With r2SCAN with HSE06 band edges, we obtain for Ti-site Mg in rutile titanium dioxide (remark: the host's gap is unsure; the carriers probably lie mostly on the host's atoms) a charge-state transition level (0/2-) referenced to the VBM of 0.18 eV and a charge-state transition level (0/2-) under the CBM of 3.19 eV.
With r2SCAN+rVV10 with HSE06 band edges, we obtain for N-site F in h-boron nitride (remark: the host's gap may be too narrow) a charge-state transition level (0/-) referenced to the VBM of 4.91 eV and a charge-state transition level (0/-) under the CBM of 0.60 eV.
With DD-r2SCAN, we obtain for In-site Li in bixbyite indium oxide (No. 206) (lowest-energy structure taken separately for each charge) (remark: not checked against measurements) a charge-state transition level (0/2-) referenced to the VBM of 2.11 eV, a linear pressure coefficient of ε(0/-2) − E_VBM of 11 meV/GPa and a d[EC − ε(0/-2)]/dP of 25 meV/GPa.
Calculations on H on Se's site in free-standing monolayer 2H-WSe2 with HSE06 (remark: such values missed their lab check) yield a charge-state transition level (+/0) referenced to the VBM of 0.53 eV, a charge-state transition level (+/0) under the CBM of 1.55 eV, a (+1/0) charge transition level relative to the vacuum level of -4.95 eV, a charge-state transition level (0/-) referenced to the VBM of 1.58 eV, a charge-state transition level (0/-) under the CBM of 0.50 eV and a (0/-1) charge transition level relative to the vacuum level of -3.90 eV.
Calculations on an interstitial W atom in wurtzite gallium nitride (total magnetization (μB): 2 for q = +2, 1 for q = +1, metastable minimum for q = +2) with DD-r2SCAN yield a charge-state transition level (2+/+) referenced to the VBM of 2.47 eV and a charge-state transition level (2+/+) under the CBM of 1.22 eV.
With DD-r2SCAN, we obtain for C on N's site next to Li on Al's site in wurtzite AlN (P63mc) (in its lowest form at each charge) (remark: not checked against measurements) a charge-state transition level (-/2-) referenced to the VBM of 2.69 eV, a linear pressure coefficient of ε(-1/-2) − E_VBM of 7 meV/GPa and a d[EC − ε(-1/-2)]/dP of 36 meV/GPa.
With HSE06, we obtain for an interstitial H atom adjacent to a Ga-site vacancy in zinc-blende gallium phosphide (No. 216) (lowest-energy structure taken separately for each charge) (remark: not checked against measurements) a charge-state transition level (-/2-) referenced to the VBM of 0.79 eV, a linear pressure coefficient of ε(-1/-2) − E_VBM of -15 meV/GPa and a d[EC − ε(-1/-2)]/dP of -5 meV/GPa.
With HSE06, we obtain for Hf-site Ag in baddeleyite-type hafnium oxide (total magnetization (μB): 0 for q = +1, 1 for q = 0) (remark: one charge is never the lowest (negative U)) a charge-state transition level (+/0) referenced to the VBM of 1.50 eV and a charge-state transition level (+/0) under the CBM of 4.22 eV.
Calculations on Si-site vanadium in α-quartz silica (lowest-energy structure taken separately for each charge) with r2SCAN (remark: not checked against measurements) yield a charge-state transition level (0/-) referenced to the VBM of 4.35 eV, a linear pressure coefficient of ε(0/-1) − E_VBM of 28 meV/GPa and a d[EC − ε(0/-1)]/dP of 65 meV/GPa.
Calculations on an interstitial Al atom in ordered InAs0.25P0.75 (No. 215) (chemically ordered alloy) with G0W0@r2SCAN + r2SCAN+rVV10 relaxation energies (remark: a lower state may be missing; an unsure finite-size correction; not converged with the cell's size; not checked against measurements) yield a charge-state transition level (3+/2+) referenced to the VBM of 0.71 eV.
With dielectric-dependent range-separated hybrid r2SCAN, we obtain for free-standing 1T-PtS2 monolayer with Pt at the S site (remark: such values missed their lab check) a charge-state transition level (+/0) referenced to the VBM of 0.11 eV, a charge-state transition level (+/0) under the CBM of 3.05 eV and a (+1/0) charge transition level relative to the vacuum level of -7.16 eV.
Calculations on interstitial Mo in AlSb (F-43m) with DD-RSH-CAM (remark: a lower state may be missing; spin-orbit coupling matters here, and is left out; less sure for a partly filled d or f shell; this method missed its lab check) yield a charge-state transition level (+/0) referenced to the VBM of 0.59 eV and a charge-state transition level (+/0) under the CBM of 1.20 eV.
Calculations on substitutional defect P_Te in an unsupported GaTe sheet one monolayer thick with HSE06 (remark: such values missed their lab check) yield a charge-state transition level (+/0) referenced to the VBM of -0.08 eV, a charge-state transition level (+/0) under the CBM of 2.26 eV, a (+1/0) charge transition level relative to the vacuum level of -5.81 eV, a charge-state transition level (0/-) referenced to the VBM of 0.86 eV, a charge-state transition level (0/-) under the CBM of 1.31 eV and a (0/-1) charge transition level relative to the vacuum level of -4.87 eV.
Calculations on an interstitial As atom in ordered PbZr0.5Ti0.5O3 (No. 160) with DD-RSH-CAM (remark: a lower state may be missing; the guest may have taken a host atom's site; this method missed its lab check) yield a charge-state transition level (2+/3-) referenced to the VBM of 2.91 eV and a charge-state transition level (2+/3-) under the CBM of 1.48 eV.
With DD-r2SCAN, we obtain for Si on Al's site next to a vacancy of O in theta-Al2O3 (C2/m) (in its lowest form at each charge) (remark: not checked against measurements) a charge-state transition level (+/0) referenced to the VBM of 6.74 eV, a linear pressure coefficient of ε(+1/0) − E_VBM of 3 meV/GPa and a d[EC − ε(+1/0)]/dP of 42 meV/GPa.
With HSE06, we obtain for O-site C in rutile tin dioxide (remark: an unsure finite-size correction; the host's gap may be too narrow) a charge-state transition level (6+/4+) referenced to the VBM of 1.15 eV and a charge-state transition level (6+/4+) under the CBM of 1.72 eV.
With r2SCAN+rVV10, we obtain for W_Mo with an adjacent S vacancy in freestanding single-layer 2H-MoS2 (remark: such values missed their lab check) a charge-state transition level (0/-) referenced to the VBM of 1.58 eV, a charge-state transition level (0/-) under the CBM of 0.18 eV and a (0/-1) charge transition level relative to the vacuum level of -4.58 eV.
With HSE06, we obtain for a substitutional Pt dopant adjacent to a substitutional Ga dopant in c-silicon (total magnetization (μB): 1 for q = 0, 0 for q = -1) (remark: the spin is unsure) a charge-state transition level (0/-) referenced to the VBM of 0.74 eV and a charge-state transition level (0/-) under the CBM of 0.40 eV.
Calculations on an interstitial B atom in beta-silicon nitride with r2SCAN with HSE06 band edges (remark: a lower state may be missing; the guest may have taken a host atom's site; an unsure finite-size correction; the host's gap may be too narrow) yield a charge-state transition level (0/3-) referenced to the VBM of 4.21 eV and a charge-state transition level (0/3-) under the CBM of 1.55 eV.
Calculations on free-standing 2H-MoTe2 monolayer with Y at the Mo site with rev-vdW-DF2 (remark: such values missed their lab check) yield a charge-state transition level (-/2-) referenced to the VBM of 1.11 eV, a charge-state transition level (-/2-) under the CBM of 0.00 eV and a (-1/-2) charge transition level relative to the vacuum level of -3.97 eV.
With r2SCAN with HSE06 band edges + a polaron self-interaction correction, we obtain for Ta-site Al in ferroelectric lithium tantalate (No. 161) (remark: the host's gap is unsure; the carriers probably lie mostly on the host's atoms) a charge-state transition level (-/2-) referenced to the VBM of 1.59 eV and a charge-state transition level (-/2-) under the CBM of 3.85 eV.
Calculations on Bi on Si's site in GeSi3 (P-4m2) (an ordered alloy, on the 2g site with 2 Si + 2 Ge neighbours at a mean 2.38 Å) with DD-RSH-CAM (remark: spin-orbit coupling matters here, and is left out; a less sure level; may be too deep; this method missed its lab check) yield a charge-state transition level (+/0) referenced to the VBM of 0.73 eV and a charge-state transition level (+/0) under the CBM of 0.17 eV.
Calculations on interstitial W in YAG (Y3Al5O12) (Ia-3d) with DD-RSH-CAM (remark: a lower state may be missing; spin-orbit coupling matters here, and is left out; less sure for a partly filled d or f shell; the host's gap may be too wide; this method missed its lab check) yield a charge-state transition level (5+/4+) referenced to the VBM of 3.16 eV, a charge-state transition level (5+/4+) under the CBM of 4.93 eV, a charge-state transition level (4+/3+) referenced to the VBM of 4.29 eV, a charge-state transition level (4+/3+) under the CBM of 3.80 eV, a charge-state transition level (3+/2+) referenced to the VBM of 5.68 eV and a charge-state transition level (3+/2+) under the CBM of 2.41 eV.
Calculations on C-site S in 4H-silicon carbide (lowest-energy structure taken separately for each charge) with HSE06 (remark: not checked against measurements) yield a charge-state transition level (+/0) referenced to the VBM of 2.73 eV, a linear pressure coefficient of ε(+1/0) − E_VBM of 6 meV/GPa and a d[EC − ε(+1/0)]/dP of -4 meV/GPa. Experimentally, SiC (4H, P63mc) has a defect level below the conduction band of 410 meV (for S, donor, deeper level, assigned to cubic site, Hall effect).
With r2SCAN+rVV10 + SOC, we obtain for substitutional defect Cd_In in an unsupported InSe sheet one monolayer thick (remark: such values missed their lab check) a charge-state transition level (+/0) referenced to the VBM of 0.13 eV, a charge-state transition level (+/0) under the CBM of 1.92 eV, a (+1/0) charge transition level relative to the vacuum level of -6.11 eV, a charge-state transition level (0/-) referenced to the VBM of 0.79 eV, a charge-state transition level (0/-) under the CBM of 1.26 eV and a (0/-1) charge transition level relative to the vacuum level of -5.45 eV.
Calculations on Cd on Ga's site in free-standing monolayer GaS with HSE06 (remark: such values missed their lab check) yield a charge-state transition level (+/0) referenced to the VBM of 0.76 eV, a charge-state transition level (+/0) under the CBM of 2.48 eV, a (+1/0) charge transition level relative to the vacuum level of -6.02 eV, a charge-state transition level (0/-) referenced to the VBM of 1.22 eV, a charge-state transition level (0/-) under the CBM of 2.01 eV and a (0/-1) charge transition level relative to the vacuum level of -5.55 eV.
Calculations on Te-site I in alpha-arsenic telluride (4i Wyckoff site, 3 As neighbours, mean distance 2.82 Å) with r2SCAN+rVV10 with HSE06 band edges (remark: a lower state may be missing; spin-orbit coupling matters here, and is left out; this method missed its lab check) yield a charge-state transition level (+/-) referenced to the VBM of 0.43 eV and a charge-state transition level (+/-) under the CBM of 0.33 eV.
Calculations on Ta-site Re in B-tantalum pentoxide (No. 15) with DD-RSH-CAM (remark: spin-orbit coupling matters here, and is left out; less sure for a partly filled d or f shell) yield a charge-state transition level (2+/+) referenced to the VBM of 2.85 eV and a charge-state transition level (2+/+) under the CBM of 2.81 eV.
Calculations on In-site Nb in cubic indium phosphide (No. 216) with G0W0@r2SCAN + r2SCAN+rVV10 relaxation energies (remark: less sure for a partly filled d or f shell; not converged with the cell's size; not checked against measurements) yield a charge-state transition level (2+/+) referenced to the VBM of 0.46 eV.
With DD-RSH-CAM, we obtain for Ga on Zr's site in ZrO2 (P42/nmc) (remark: this method missed its lab check) a charge-state transition level (+/-) referenced to the VBM of 2.14 eV, a charge-state transition level (+/-) under the CBM of 4.53 eV, a charge-state transition level (-/3-) referenced to the VBM of 5.99 eV and a charge-state transition level (-/3-) under the CBM of 0.68 eV.
With HSE06, we obtain for an O-site vacancy in hexagonal lanthanum oxide (No. 164) (4-fold La-coordinated O site, mean distance 2.39 Å, total magnetic moment 0 μB for q = +2 and 1 μB for q = +1, metastable configuration for q = +1) a charge-state transition level (2+/+) referenced to the VBM of 3.79 eV and a charge-state transition level (2+/+) under the CBM of 1.44 eV.
With DD-RSH-CAM, we obtain for interstitial Cu in rutile MgF2 (P42/mnm) (remark: a lower state may be missing; less sure for a partly filled d or f shell; the carriers may be the host's own; a charge may not be stable; the host's gap may be too wide; this method missed its lab check) a charge-state transition level (3+/2+) referenced to the VBM of 3.18 eV and a charge-state transition level (3+/2+) under the CBM of 11.03 eV.